Simulation summary

Compound & Space group & Case & Functional & Remark & Result & measured \\
\hline
HP3-SiS2 & - & - & r2SCAN+D3(BJ) & - & lowest optical-branch frequency at the BZ center (negative for an imaginary mode) 131.2 1/cm; isotropic average of the lattice thermal conductivity tensor at room temperature 14.95 W/(m·K); κL (⊥ c, 300 K) 13.18 W/(m·K); c-axis lattice thermal conductivity at room temperature 18.50 W/(m·K); isotopically pure lattice thermal conductivity κ_pure at room temperature, averaged over x, y and z 15.24 W/(m·K) & - \\
hcp Al & #194 & -0.8% uniaxial strain along [0001] & HISS & - & Fermi-surface average of vF 17.03 10⁵ m/s; strain energy per atom 0.404 meV atom⁻¹; stress along the uniaxial loading direction (positive for tension) -1.011 GPa & - \\
PtPbS & #29 & - & PET-MAD-S 1.6 (machine-learned potential) & - & cell volume per atom 21 Å³/atom & - \\
Ta2PdRu5Si4 & #139 & - & HISS & - & computed energy gap 0.0 eV & - \\
NiCr2SnO6 & #146 & - & TASK & doubtful & harmonic mean of the directional hole effective masses 5.258 m0 & - \\
Zr3TiN2 & #38 & - & TPSS & doubtful: it includes the strain energy of another functional's geometry & ΔHf -1.3 eV atom⁻¹ & - \\
CdGaBiSe & #160 & - & PET-OMat-S (machine-learned potential) & - & bulk modulus B0 37 GPa & - \\
MnFe2Zn4 & R-3m & - & GAM & - & density of electronic states g(E) within roughly 0.2 eV on either side of the Fermi level 0.869 states/eV per atom; spin polarisation in the vicinity of the Fermi level -67.54 %; largest local magnetic moment (spin contribution) 3.571 μ_B & - \\
NaCaLuH6 & #174 & - & PBEsol+D3(BJ) & - & cell volume per atom 10 Å³/atom & - \\
stannite Cu2CdSiTe4 & #121 & - & PET-OMAD-S (machine-learned potential) & - & lowest optical-branch frequency at the BZ center (negative for an imaginary mode) 40.25 1/cm & - \\
TiTaV2Ge2 & #99 & - & LDA & - & density of electronic states g(E) within roughly 0.2 eV on either side of the Fermi level 0.479 states/eV per atom & - \\
Au2B & #194 & - & HSE06 & - & cell volume per atom 14 Å³/atom & - \\
2H-SnS2 & - & +3.6% shear strain between [0001] and [11-20] & rev-vdW-DF2 & - & computed energy gap 1.1 eV & unstrained SnS2 (berndtite, P-3m1): band gap = 2.1 eV \\
Ba2Y2AsP & #74 & - & PET-OMAD-S (machine-learned potential) & without LO-TO splitting & highest Γ-point phonon frequency 238 1/cm & - \\
La2InSi & #123 & - & PBEsol & - & C13 43.74 GPa; C33 84.77 GPa; C44 32.21 GPa; directionally averaged bare plasma frequency 3.835 eV; basal-plane Drude plasma energy ħω_p 3.762 eV; Drude plasma energy ħω_p along the c axis 3.977 eV & - \\
ScTiAl4 & #216 & - & LAK & - & ΔHf -0.5 eV atom⁻¹ & - \\